DFT results

According to PBEsol, wurtzite AlN with B on 12.5% of the cation sites and Gd on 12.5% of the cation sites (stress-free, one quasi-random Al36B6Gd6N48 cell) (remark: the same calculation in r2SCAN+rVV10 missed its lab check) has an ε∞ (E ⊥ c) of 5.29 and an optical dielectric constant along the c-axis of 5.39.
According to PBEsol, gadolinium-doped wurtzite AlN (8.33% of cation sites) ((0001) film, biaxial strain ε = +3%, one quasi-random cation arrangement in an Al44Gd4N48 cell) (remark: the same calculation in r2SCAN+rVV10 missed its lab check) has an ε∞ (E ⊥ c) of 5.00 and an optical dielectric constant along the c-axis of 5.18.
At the r2SCAN+rVV10 level, gadolinium-doped wurtzite AlN (33.3% of cation sites) ((0001) film, biaxial strain ε = -2%, one quasi-random cation arrangement in an Al32Gd16N48 cell) (remark: this method missed its lab check) shows an ε∞ (E ⊥ c) of 5.46 and an optical dielectric constant along the c-axis of 5.50.
According to HSE06, Zn0.67Mg0.33O in the wurtzite structure with 4.17% of its O atoms removed without charge compensation (fully relaxed, single Zn32Mg16O46 SQS) (remark: the same calculation in r2SCAN+rVV10 missed its lab check) has an ε∞ (E ⊥ c) of 3.56 and an optical dielectric constant along the c-axis of 3.66.
At the LDA level, wurtzite AlN with In on 25% of the cation sites, with the dopants filling adjacent basal planes in turn (stress-free, Al36In12N48 cell) (remark: the same calculation in r2SCAN+rVV10 missed its lab check) shows an ε∞ (E ⊥ c) of 5.15 and an optical dielectric constant along the c-axis of 5.47.
At the r2SCAN+rVV10 level, yttrium-doped wurtzite Al0.67Sc0.33N (12.5% of cation sites) (fully relaxed, single Al26Sc16Y6N48 SQS) (remark: this method missed its lab check) shows an ε∞ (E ⊥ c) of 5.31 and an optical dielectric constant along the c-axis of 5.52.
At the HSE06 level, Zn-substituted wurtzite AlN, 18.8% on cation sites, with 6.25% of N sites vacant to compensate (fully relaxed, single Al39Zn9N45 SQS) (remark: the same calculation in r2SCAN+rVV10 missed its lab check) shows an ε∞ (E ⊥ c) of 4.32 and an optical dielectric constant along the c-axis of 4.56.
At the PBEsol level, wurtzite AlN with O on 6.25% of the anion sites and compensating vacancies on 2.08% of the cation sites ((0001) film at +2% biaxial strain, Al47N45O3 cell) (remark: the same calculation in r2SCAN+rVV10 missed its lab check) shows an ε∞ (E ⊥ c) of 4.49 and an optical dielectric constant along the c-axis of 4.66.
At the r2SCAN+rVV10 level, wurtzite Al0.67Sc0.33N with C on 2.08% of the anion sites and O on 2.08% of the anion sites (stress-free, one quasi-random Al32Sc16CN46O cell) (remark: this method missed its lab check) shows an ε∞ (E ⊥ c) of 5.00 and an optical dielectric constant along the c-axis of 5.30.
At the HSE06 level, wurtzite-type Zn0.67Mg0.33O containing Ce at 4.17% of cation sites and charge-balancing cation vacancies at 4.17% of cation sites (fully relaxed, single Zn28Mg16Ce2O48 SQS) (remark: the same calculation in r2SCAN+rVV10 missed its lab check) shows an ε∞ (E ⊥ c) of 3.35 and an optical dielectric constant along the c-axis of 3.42.
According to PBEsol, layer-ordered wurtzite AlN with Sc on 16.7% of cation sites, all in every second (0001) cation layer (unstrained Al40Sc8N48 supercell) (remark: the same calculation in r2SCAN+rVV10 missed its lab check) has an ε∞ (E ⊥ c) of 5.01 and an optical dielectric constant along the c-axis of 5.21.
According to r2SCAN+rVV10, wurtzite AlN with La on 8.33% of the cation sites ((0001) film at +2% biaxial strain, one quasi-random Al44La4N48 cell) (remark: this method missed its lab check) has an ε∞ (E ⊥ c) of 4.72 and an optical dielectric constant along the c-axis of 4.82.
At the r2SCAN+rVV10 level, cadmium-doped wurtzite ZnO (50% of cation sites) (fully relaxed, single Zn24Cd24O48 SQS) (remark: this method missed its lab check; the gap is narrow, which makes responses unsure) shows an ε∞ (E ⊥ c) of 5.98 and an optical dielectric constant along the c-axis of 5.79.
According to r2SCAN, wurtzite-type AlN containing Ge at 12.5% of cation sites and charge-balancing cation vacancies at 4.17% of cation sites (fully relaxed, single Al40Ge6N48 SQS) (remark: the same calculation in r2SCAN+rVV10 missed its lab check) has an ε∞ (E ⊥ c) of 4.33 and an optical dielectric constant along the c-axis of 4.51.
At the r2SCAN level, wurtzite AlN alloyed with Ca and Hf at 16.7% and 16.7% of the cation sites, respectively (fully relaxed, single Al32Ca8Hf8N48 SQS) (remark: the same calculation in r2SCAN+rVV10 missed its lab check) shows an ε∞ (E ⊥ c) of 4.92 and an optical dielectric constant along the c-axis of 5.09.
According to r2SCAN, wurtzite GaN with Dy on 25% of the cation sites (stress-free, one quasi-random Ga36Dy12N48 cell) (remark: the same calculation in r2SCAN+rVV10 missed its lab check) has an ε∞ (E ⊥ c) of 5.94 and an optical dielectric constant along the c-axis of 6.01.
At the LDA level, scandium-doped wurtzite GaN (8.33% of cation sites) ((0001) film, biaxial strain ε = +3%, one quasi-random cation arrangement in a Ga44Sc4N48 cell) (remark: the same calculation in r2SCAN+rVV10 missed its lab check) shows an ε∞ (E ⊥ c) of 6.05 and an optical dielectric constant along the c-axis of 6.07.
At the PBEsol level, wurtzite GaN alloyed with Zn and Hf at 16.7% and 16.7% of the cation sites, respectively (fully relaxed, single Ga32Zn8Hf8N48 SQS) (remark: the same calculation in r2SCAN+rVV10 missed its lab check) shows an ε∞ (E ⊥ c) of 6.49 and an optical dielectric constant along the c-axis of 6.73.
At the PBEsol level, wurtzite ZnO with Li on 16.7% of the cation sites and Al on 16.7% of the cation sites (stress-free, one quasi-random Zn32Li8Al8O48 cell) (remark: the same calculation in r2SCAN+rVV10 missed its lab check) shows an ε∞ (E ⊥ c) of 4.17 and an optical dielectric constant along the c-axis of 4.28.
At the r2SCAN+rVV10 level, wurtzite AlN with Be on 8.33% of the cation sites and Hf on 8.33% of the cation sites (stress-free, one quasi-random Al40Be4Hf4N48 cell) (remark: this method missed its lab check) shows an ε∞ (E ⊥ c) of 4.54 and an optical dielectric constant along the c-axis of 4.80.
According to PBEsol, wurtzite-type GaN containing Hf at 6.25% of cation sites and charge-balancing cation vacancies at 2.08% of cation sites (fully relaxed, single Ga44Hf3N48 SQS) (remark: the same calculation in r2SCAN+rVV10 missed its lab check) has an ε∞ (E ⊥ c) of 5.99 and an optical dielectric constant along the c-axis of 6.18.
At the r2SCAN+rVV10 level, wurtzite AlN alloyed with Zn and Si at 12.5% and 12.5% of the cation sites, respectively (fully relaxed, single Al36Zn6Si6N48 SQS) (remark: this method missed its lab check) shows an ε∞ (E ⊥ c) of 4.41 and an optical dielectric constant along the c-axis of 4.61.